Calculated properties

At the PBEsol level, AlNi₂ in I4/mcm, #140 (at 8 GPa) shows a calculated energy band gap of 0.00 eV.
According to PBEsol, HfSi2GeSe8 in Cmm2 has a calculated energy band gap of 0.00 eV.
At the r²SCAN level, CsCaP in P4/nmm (-1% biaxial strain in the (001) plane) shows a calculated energy band gap of 1.96 eV.
According to r²SCAN, CaLa3Cd4Si4 in C2/m has a calculated energy band gap of 0.00 eV.
At the HSEsol level, ordered Mg₀.₅Zn₀.₅GeAs₂ in I4̄, #82 shows a calculated energy band gap of 1.21 eV.
At the LDA level, MoSi2-type PdZr₂ in I4/mmm, #139 (+1.5% shear deformation between [110] and [001]) shows a calculated energy band gap of 0.00 eV.
At the OFR2 level, ordered Hf₀.₅Ti₀.₅N in P3̄m1, #164 shows a calculated energy band gap of 0.00 eV.
According to r2SCAN+SOC, ClS₂SbSr in C2/m, #12 has a calculated energy band gap of 1.66 eV.
According to HSE06, Ag2PdS2 in Cmc21 (on the lattice of Na2PdS2) has a calculated energy band gap of 0.93 eV.
At the AK13 level, β-GaS shows a calculated energy band gap of 2.81 eV. In experiments on it, the band gap is 2.5 eV.
According to DD-RSH-CAM, double perovskite La₂NaO₆Ta (+1.5% shear deformation between [010] and [100]) has a calculated energy band gap of 7.10 eV.
At the r2SCAN+rVV10 level, Cl₂F₂KMn in P4/mmm, #123 shows a calculated energy band gap of 0.00 eV.